Simulation summary

The etch step *AlBr + HBr(g) → *AlBr-Br + H (on 1 N), where Br is shared with Al (HBr splitting its H-Br bond; once the site has reacted with 1 HBr) on bare (10-10) surface of AlN (cell area 0.93 nm²) was studied in HSE06-D3(BJ)//r2SCAN+rVV10 (remark: not checked against measurements; a barrierless path may exist; the molecule first splits at other atoms), where its barrier height referenced to an intermediate equals 0.24 eV and its E(TS) − E(separated reactants) equals -0.83 eV.
Within ωB97M-V/SMD//B3LYP-D4, silicon cluster Si(SiH₃)F₂-H: Si-H cleavage by acid hydrolysis with aqueous H₃O⁺ (associative pathway, 3 additional explicit waters, etchant concentration 1 mol/L) (remark: this method missed its lab check; probably too high, as the hydronium must stay beside the bond) is found to have a gas-phase electronic term ΔE‡_gas of the Gibbs energy of activation at 25 °C of 126.3 kJ/mol, an implicit solvation contribution to the free energy barrier at 25 °C of -83.0 kJ/mol, a vibrational zero-point term in the activation Gibbs energy at T = 25 °C of 1.7 kJ/mol, a thermal enthalpy contribution to the Gibbs free energy of activation at 25 °C of -5.6 kJ/mol and an entropy correction (-TΔS) to the Gibbs activation energy at 25 °C of 62.6 kJ/mol.
A S dopant on an O site in wurtzite ZnO (net spin moment: 0 μB for charge +2, 1 μB for charge +1) was studied in HSE06 hybrid DFT (remark: one charge is never the lowest (negative U); one vibration describes it poorly; such values missed their lab check), where its ħω_eff, charge state q = +2, along the +2/+1 configuration coordinate equals 51 meV and its ħω_eff, charge state q = +1, along the +2/+1 configuration coordinate equals 32 meV.
the aqueous conversion of [InI2(H2O)4]⁺ (distorted octahedral, singlet) to [InI2(H2O)3]⁺ (trigonal bipyramidal, singlet) (balanced by liquid water) was studied in LC-ωPBE-D3(BJ)/SMD//B3LYP-D4 with no outer waters (remark: not checked against measurements), where its standard Gibbs energy change at 25 °C equals 7.3 kJ/mol.
Within RPBE//r2SCAN+rVV10, the etch step H2O2(g) → H2O (near the surface, with no covalent bond to it) + O (on a further Ge and its neighbour Si), with the surface's Ge-Si parted (the first reaction of H2O2 near the Si-Si back bond of (*GeH)(*Si)2SiH) on Si0.5Ge0.5(100)-(2×1), with one H on each dimer atom (near the site: one Si that starts bonded to Si at 2.35, Ge at 2.38, Ge at 2.40 and Ge at 2.41 Å, 1.22 nm² cell) (remark: not checked against measurements; one random arrangement of the alloy) is found to have an adsorption energy E_ads before reaction (negative = exothermic) of 0.11 eV and a reaction energy from separated reactants to product of -1.90 eV.
aqueous-phase Ge–O bond scission in the cluster model Ge(GeH₃)(OH)₂–OGeH₃ of native GeOx, etchant OH⁻ (associative pathway, 3 additional explicit waters, etchant concentration 1 mol/L) was studied in B3LYP-D4/C-PCM (remark: this method missed its lab check), where its free energy difference at 25 °C between the two points that fix the ωB97M-V barrier (upper minus lower) equals 38.1 kJ/mol.
Within rev-vdW-DF2, a single Au adatom on monolayer h-BN under 3% of biaxial tension (remark: the same calculation in r2SCAN+rVV10 missed its lab check on barriers) is found to have a hopping diffusion barrier E_hop along the lowest-barrier direction of 0.034 eV.
An O vacancy holding one H (charge 0; as H on metal; the missing O was bonded to 1 Ga and 3 Zn; nearest metals Zn at 1.6 Å, Ga at 1.9 Å, Zn at 2.3 Å, Zn at 2.3 Å and Ga at 3.2 Å) in amorphous Ga-Zn oxide (Ga:Zn = 1:5) was studied in HSE06 hybrid DFT (remark: not checked against measurements; a learned potential made the glass; it may ionize in a larger cell), where its energy above the average of the two neighbouring charge states (positive values indicate a form that is never stable) equals 0.63 eV.
Within rev-vdW-DF2, SiH₂N(CH₃)₂ adsorbed on the (110) facet of tetragonal-phase MoSi₂ terminated by molybdenum and silicon is found to have a d(N_ads–Si_surf), shortest of 2.02 Å, a d(Si_ads–Mo_surf), shortest of 2.52 Å, a d_min(Si_ads-Si_surf) of 2.85 Å, a C–N bond length in the adsorbate of 1.48 Å, a N–Si bond length in the adsorbate of 1.92 Å and a Si–H bond length in the adsorbate of 1.51 Å.
Within r2SCAN ΔSCF on r2SCAN+rVV10 geometries, a surface O atom (bonded to 3 Zr, and to Hf of the adsorbate; 0.6 Å below the adsorbate-free surface's top heavy atom) beside intact adsorbed HfBr4 on hydroxylated m-ZrO₂(-111) slab with 4.5 bridge-bonded OH per nm² of surface (coverage 0.75 × 10¹⁴ cm⁻²) (remark: its lab check passed, but had no case like this; a bond of the surface opens) is found to have an O 1s BE (vs. E_vac of the adsorbate-free surface, one-point calibration to experiment) of 534.97 eV, an oxygen 1s core-electron binding energy shift (ΔCEBE) from the same level in the substrate of 0.31 eV, an O 1s CLS in the initial-state approximation, relative to the substrate peak of 0.40 eV and a core-hole screening contribution to the O 1s BE shift relative to the substrate signal of -0.09 eV.
Within r2SCAN ΔSCF on r2SCAN+rVV10 geometries, a C atom (bonded to 2 H and 2 C; one of 2 alike) of intact adsorbed BuOH on anatase TiO₂(001) hydroxylated to 4.7 terminal OH groups/nm² (coverage 0.78 × 10¹⁴ cm⁻²) (remark: not checked against measurements; the real surface's full reconstruction is left out) is found to have a core-level C 1s binding-energy shift (relative to C bonded to 2 H and 2 C in gaseous BuOH, a mean over 2 such atoms) of -0.11 eV, an initial-state part of the C 1s shift (relative to C bonded to 2 H and 2 C in gaseous BuOH, a mean over 2 such atoms) of 0.97 eV and a final-state (screening) part of the C 1s shift (relative to C bonded to 2 H and 2 C in gaseous BuOH, a mean over 2 such atoms) of -1.08 eV.
An In atom (neighbours O at 2.00, 2.13, 2.15, 2.17 and 2.17 Å; nearest metal Zn at 2.98 Å; 4.38 Å from the defect) at an O vacancy holding one H (charge 0; as H on metal; the missing O was bonded to 3 In; nearest metals In at 2.1 Å, In at 2.2 Å, In at 2.8 Å, In at 2.9 Å and In at 3.5 Å) in amorphous In-Zn mixed oxide with a molar In-to-Zn ratio of 2:1 was studied in HSE06 on r2SCAN geometries (remark: not checked against measurements; a learned potential made the glass; the structure isn't a minimum in HSE06; this method's Ga and In couplings were 30 to 70% too small in two measured radicals; the isotropic part lacks core polarization; this form is never the stable one in HSE06), where its ¹¹⁵In isotropic hyperfine coupling constant equals -33.8 MHz, its smallest-magnitude eigenvalue of the In-115 hyperfine matrix equals -32.5 MHz, its middle eigenvalue of the In-115 hyperfine matrix (ordered by magnitude) equals -33.7 MHz and its principal hyperfine parameter Aii of ¹¹⁵In (largest in magnitude) equals -35.0 MHz.
Within ωB97M-V/C-PCM//B3LYP-D4, the aqueous Hf(OH)F₂-OHf(OH)₃ + F⁻ reaction (Hf–O cleavage, HfO₂ cluster model) (3 extra explicit H2O, [etchant] = 1 M, incoming ligand coordinates to the metal first) (remark: this method missed its lab check; includes the metal's uptake of water; the metal may hold too few waters; forms with a further bridge, which can be much lower, were left out) is found to have a Gibbs energy change ΔG for forming the prereaction complex from the separated reactants at 25 °C of -151.0 kJ/mol, a Gibbs free energy of the first transition state (Hf-F bond formation) relative to the separated reactants at 25 °C of -136.2 kJ/mol, a ΔG of the intermediate vs. separated reactants (bond intact, new ligand other than H2O on the metal, 25 °C) of -237.1 kJ/mol, a G_rel(TS2) at 25 °C (Hf–O bond rupture, isolated reactants = 0) of -150.2 kJ/mol and a free energy of the product complex with respect to the isolated reactants at 25 °C of -173.2 kJ/mol.
a superlattice of alternating rutile TiO₂ and SnO₂ layers in the (100) orientation (P2 phase, 7/1 stacking of cation planes, no applied stress) was studied in DFT (PBEsol) (remark: not checked against measurements; the rutile cell can't hold a distortion that may lower it), where its ω_min of the optical phonons at Γ (48-atom cell, nonanalytic term excluded) equals 53 1/cm and its highest long-wavelength optical phonon frequency (48-atom cell, no longitudinal-transverse splitting) equals 793 1/cm.
the surface reaction SiCl₂I₂(a) → SiClI₂(a) + Cl(a) on the Si termination of HfSi(210) (unit cell axes b < c < a) was studied in r2SCAN+rVV10//rev-vdW-DF2 (remark: not checked against measurements; a pose with a barely broken bond is lower), where its ΔEr (each adsorbed species calculated separately) equals -1.23 eV.
layered hexagonal Al₀.₇₅Sc₀.₂₅N held planar, containing substitutional oxygen on 6.25% of anion sites compensated by vacancies on 2.08% of cation sites (+1% biaxial strain relative to the wurtzite phase's (0001) plane, one Al₃₅Sc₁₂N₄₅O₃ SQS cell) was studied in r2SCAN meta-GGA (remark: not checked against measurements), where its a lattice parameter equals 3.257 Å and its unit-cell parameter c equals 4.429 Å.
Within r2SCAN meta-GGA, an In atom (bonded to 5 O and 1 H; to 5 O without the defect; 2.34 Å from the defect) at an O vacancy with one H 2.4 Å away (charge -1; as H on metal; the missing O was bonded to 2 In, 1 Ga and 1 Zn; the metals nearest to the vacant site are In at 1.5 Å, In at 1.8 Å, Zn at 2.6 Å, Ga at 2.9 Å and Zn at 3.7 Å) in amorphous indium gallium zinc oxide with an atomic ratio of In:Ga:Zn = 5:1:3 (remark: such values missed their lab check, which had only other elements; a learned potential made the glass; it may ionize in a larger cell; metals trap two of the electrons, and in HSE06 such forms are almost never as stable as charge +1; the sign means little, as η is near 1) is found to have a ¹¹⁵In C_Q of 128 MHz and an asymmetry parameter η of the electric field gradient tensor of 0.93.
Mn on Ga's site next to interstitial F in wurtzite GaN (P63mc) (in its lowest form at each charge) was studied in DD-r2SCAN (remark: not checked against measurements), where its lowest principal value of the force dipole tensor at defect charge q = +1, Fermi level at the top of the valence band (positive when it dilates the crystal) equals 5.9 eV, its intermediate principal double-force moment of the defect (elastic dipole, positive = expansive), charge +1, Fermi level at the top of the valence band equals 9.0 eV and its maximum eigenvalue of the elastic dipole tensor Pij for q = +1 and EF = E_VBM (positive = expansive) equals 10.7 eV.
the gas-phase dissociative electron attachment e⁻ + VCp(OH) → V(OH) + Cp⁻ was studied in r2SCAN-D4//ωB97X-D3(BJ) (remark: not checked against measurements), where its reaction threshold energy from thermochemistry at 0 K equals 2.76 eV.
Within r2SCAN meta-GGA, an In atom (with a share of the trapped electrons; neighbours O at 2.10, 2.14, 2.23 and 2.36 Å; nearest metal In at 2.86 Å; 3.39 Å from the defect) at interstitial H (charge -1; as a hydroxyl; nearest metals Zn at 2.6 Å, Ga at 2.7 Å, In at 2.7 Å, In at 2.7 Å and Zn at 3.1 Å) in amorphous indium gallium zinc oxide with an atomic ratio of In:Ga:Zn = 2:1:1 (remark: not checked against measurements; a learned potential made the glass; it may ionize in a larger cell; metals trap two of the electrons, and in HSE06 such forms are almost never as stable as charge +1; without the cell's charged background, about 0.2 eV higher per unit of positive charge; with the core hole its sign may differ) is found to have an In 1s XPS binding energy shift (initial-state approximation) referenced to the mean of all In sites in the defect-free film of 0.03 eV and a defect-induced initial-state shift in the In 1s binding energy of the same atom of 0.66 eV.
gaseous Y(MeCp)2 (name: bis(methylcyclopentadienyl)yttrium) was studied in binary-encounter-Bethe (BEB) theory on G0W0 levels//ωB97X-D3(BJ) (remark: not checked against measurements), where its total ionization cross section at an incident electron energy of 8 eV equals 1.86 Å², its total ionization cross section at an incident electron energy of 10 eV equals 3.82 Å², its total ionization cross section at an incident electron energy of 12 eV equals 5.91 Å², its total ionization cross section at an incident electron energy of 15 eV equals 9.96 Å², its total ionization cross section at an incident electron energy of 20 eV equals 17.4 Å² and its total ionization cross section at an incident electron energy of 30 eV equals 27.6 Å².
Within r2SCAN on r2SCAN+rVV10 geometries, a C atom (in C12H9Co2O6; bonded to C and 2 Co, and to Pt of the surface) of reacted dicobalt hexacarbonyl tert-butylacetylene (split into C12H9Co2O6 (on Pt) and H (on Pt)) on bare (111)-oriented platinum surface (coverage 0.94 × 10¹⁴ cm⁻²) (remark: other products may be lower) is found to have a Bader charge on C in the ground state of -0.38 e, a q_Bader(C) with the core hole (hole charge included) of -1.05 e and a number of electrons gained by the adsorbate on core-hole formation from Bader analysis, which overestimates the charge transfer of 1.05.
Within r2SCAN meta-GGA, V on Al's site in Mo3Al (Pm-3n) (remark: not checked against measurements) is found to have a V impurity formation energy, referenced to bulk V and bulk Al of 1.22 eV.
Within HSE06 on r2SCAN geometries, SiGe (F-43m) with 6.25% of the Ge atoms replaced by O (1.5×10²¹ cm⁻³) (ordered alloy, periodic array of neutral dopants, at the undoped r2SCAN lattice, site symmetry mm2, no spin-orbit coupling) (remark: not checked against measurements) is found to have a theoretical host bandgap before doping of 1.091 eV.